DFT results

MnCu2Ga [Fm-3m] / PBEsol+SOC / magnetic moment 0.87 μB per atom
Hf$_3$ZrS$_2$Se$_6$, neutral Se vacancy (site 6 of 6) in a sheet, 36 atoms per supercell / hybrid DFT (HSE06) / computed largest eigenvalue gap in the neighborhood of the Fermi level 1.589 eV
FeNb$_2$S$_6$ [C2/m], freestanding sheet, 1 ML / DFT (PBEsol) / work function 5.65 eV
As2Te3 [P-1], S substituting for As, 1 in 18 / HSE06+D3(BJ) / ΔE$_{sub}$ 1.07 eV
Mg$_5$YAg$_6$ [P2/m] / OFR2 / N(E) within ~0.4 eV of E$_F$ 0.347 states/eV per atom
SrMgGe [Pnma], (001) surface, 12.7 Å film / HISS / electron affinity χ 2.04 eV
Y$_4$AuAl$_3$(110) slab [P4/mmm], 5.0 Å thick film / DFT (PBEsol) / work function 3.17 eV
Mn$_2$Ag$_2$AlS$_6$(010) slab [C2/m], 5.1 Å thick film / PBEsol+DMFT / maximum dynamically screened moment of a d shell in the paramagnetic state 3.280 Bohr magnetons / largest instantaneous d-shell moment m$_{inst}$ 3.514 Bohr magnetons
Y2Cr2CSi2 [C2/m], Ge substituting for Si, 1 in 8 / BEEF-vdW / N(E) within ~0.4 eV of E$_F$ 0.523 states/eV per atom
Mg13Mn [C2/m], (110) surface, 14.2 Å film / PBEsol+DMFT (remark: not the ground state) / maximum dynamically screened moment of a d shell in the paramagnetic state 3.100 Bohr magnetons / largest instantaneous d-shell moment m$_{inst}$ 3.273 Bohr magnetons
CaAl$_2$Te$_4$ [Cccm], Bi replacing Te (site 2 of 2), 1/16 substitution / DFT (PBEsol) / net μ$_{spin}$ per cell 1 Bohr magnetons / highest spin moment of any atom 0.241 Bohr magnetons
Mg2SiO4 [Cmc21] / PBE0 / computed largest eigenvalue gap in the neighborhood of the Fermi level 7.515 eV / computed gap between the highest occupied and lowest unoccupied levels 7.515 eV; vs experiment: Mg2SiO4 (forsterite, Pnma): band gap = 8.8 eV (298 K, approximate value)
CaAlSiH(11$\bar{2}$0) slab [P3m1], 8.2 Å thick film / DFT (PBEsol) / electron affinity χ 3.79 eV
CdSn$_2$Te$_3$ [I4/mmm] / hybrid DFT (HSE06) / N(E) within ~0.4 eV of E$_F$ 0.146 states/eV per atom
KCuO$_2$(100) slab [Cmcm], 6.7 Å thick film / hybrid DFT (HSE06) / IP 5.06 eV
AgTlSnF$_6$ [P312], neutral Tl interstitial, 27 atoms per supercell / HSE12 (remark: doubtful: a hybrid seldom loses a moment, so this one has probably kept a false state from its start) / computed largest eigenvalue gap in the neighborhood of the Fermi level 4.062 eV / computed gap between the highest occupied and lowest unoccupied levels 0.000 eV / net μ$_{spin}$ per cell 0.000 Bohr magnetons / highest spin moment of any atom 0.000 Bohr magnetons
PtPd4AgAu3 [Imm2] / EAM (force field) / shear sound speed (polycrystalline) 1.606 km s⁻¹ / Debye temperature derived from elastic moduli 216.0 K
ZnP$_2$(100) slab [Pna2$_1$], 18.4 Å thick film / WC / IP 4.97 eV
ordered Rb$_{1.5}$K$_{0.5}$S [P$\bar{4}$m2], P replacing S, 1/8 substitution / SCAN0 (remark: doubtful) / computed largest eigenvalue gap in the neighborhood of the Fermi level 2.413 eV
SmLu$_3$S$_8$ [P1] / hybrid DFT (HSE06) / magnetic moment 0.42 μB per atom
TaSn2 [I4/mcm] / optB88-vdW / computed band gap E$_g$ 0.00 eV
Rh3Cu4Ni [Cmmm] / DFT (PBEsol) (remark: doubtful) / magnetic moment 0.19 μB per atom
Sr$_2$Rh$_2$GeSi [P4mm], neutral Rh vacancy, 24-atom supercell, elemental reference states / DFT (r2SCAN) / formation energy 2.65 eV
Pd$_5$Ag$_2$Te [I4mm], Br replacing Te, 1/4 substitution / DFT (PBEsol) / N(E) within ~0.4 eV of E$_F$ 0.525 states/eV per atom